First-principles data

r2SCAN predicts that an O atom (bonded to 1 In and 2 Ga; 3.93 Å from the defect) at an O vacancy holding two H (charge +2; as one H on metal and a hydroxyl; the missing O was bonded to 2 In and 1 Zn; nearest metals In at 2.0 Å, In at 2.3 Å, Zn at 2.7 Å, Ga at 3.4 Å and Ga at 3.6 Å) in amorphous form of InGaZnO4 (remark: not checked against measurements; a learned potential made the glass; the structure isn't a minimum in HSE06; without the cell's charged background, about 0.2 eV higher per unit of positive charge; with the core hole its sign may differ) has an initial-state O 1s core-level binding energy shift relative to the O average in the defect-free film of 0.15 eV and an initial-state O 1s core-level binding energy shift relative to the same atom in the defect-free structure of -0.07 eV.
ωB97M-V/C-PCM//B3LYP-D4 predicts that aqueous Si–F bond breaking by H2O with HF as promoter in SiH2(SiH3)–F (cluster model for Si following halogen-based etching) (3 additional explicit water molecules, 1 M etchant, associative mechanism) (remark: this method missed its lab check) has a Gibbs free energy of the reactant complex relative to the separated reactants at 25 °C of 29.7 kJ/mol, a Gibbs free energy change for forming the intermediate adduct from the separated reactants at 25 °C of 35.5 kJ/mol, a free energy of the second transition state (Si–F bond breaking and 2 hydrogen transfers) with respect to the isolated reactants at 25 °C of 67.3 kJ/mol and a Gibbs free energy of the product complex relative to the separated reactants at 25 °C of 51.8 kJ/mol.
r²SCAN+rVV10 gives wurtzite AlN with La on 8.33% of the cation sites, with the dopants confined to every second basal plane (stress-free, Al44La4N48 cell, single domain) (remark: this method missed its lab check) a piezoelectric charge constant d33 of 4.7 pm/V, a piezoelectric charge constant d31 of -2.2 pm/V, a piezoelectric charge constant d15 of -5.2 pm/V and a piezoelectric strain coefficient d33,f of a laterally clamped film, along c of 3.50 pm/V.
r²SCAN+rVV10 gives W_S in free-standing monolayer 2H-MoS2 (remark: such values missed their lab check) an ε(2+/1+) − Ev of -0.57 eV, an Ec − ε(2+/1+) of 2.34 eV, a Fermi-level position of the +2/+1 charge-state transition, with the vacuum level as zero of -6.73 eV, an ε(1+/0) − Ev of 0.77 eV, a donor ionization energy (1+/0) of 1.00 eV and a Fermi-level position of the +1/0 charge-state transition, with the vacuum level as zero of -5.39 eV.